Within r2SCAN, C₃Cr₂Ta₂Ti₂ (C2/m) is found to have an E_f of -0.4 eV atom⁻¹. Ga₄ScV₂ (I4/mmm) was studied in vdW-DF-cx (remark: doubtful: it includes the strain energy of another functional's geometry), where its E_f equals -0.4 eV atom⁻¹. CsLaTa2O6 (Fm-3m) was studied in r2SCAN, where its E_f equals -2.9 eV atom⁻¹. CuNi₂Ti₃ (P3̄m1) was studied in r2SCAN+rVV10 (remark: doubtful: it includes the strain energy of another functional's geometry), where its E_f equals -0.3 eV atom⁻¹. Within r2SCAN, MnNi6 (R-3m) is found to have an E_f of 0.0 eV atom⁻¹. Within PBEsol, CGe₆Si₆Sn (R3m) is found to have an E_f of 0.2 eV atom⁻¹. CaCu₂Ge₂Sc (P3̄m1) was studied in HSE06 (remark: doubtful: it includes the strain energy of another functional's geometry), where its E_f equals -0.6 eV atom⁻¹. Fe7Co2Al3 (Cm) was studied in PET-OMat-S (machine-learned potential), where its E_f equals -0.2 eV atom⁻¹. GaSb3S3Te3 (Pm) was studied in rev-vdW-DF2, where its E_f equals -0.2 eV atom⁻¹. Na₂O₄Te (Cmcm) was studied in LDA (remark: doubtful: it includes the strain energy of another functional's geometry), where its E_f equals -1.6 eV atom⁻¹. In experiments on Na2O4Te (phase not stated), the formation enthalpy is -1270.7 kJ/mol (298 K). NaLiWO4 (I-4) was studied in r2SCAN, where its E_f equals -2.3 eV atom⁻¹. Within r2SCAN+rVV10, ordered Sn₀.₃₇₅Ge₀.₆₂₅Se (Cm) (Cm-type order, 25% pairs of dissimilar atoms) is found to have an E_f of -0.3 eV atom⁻¹.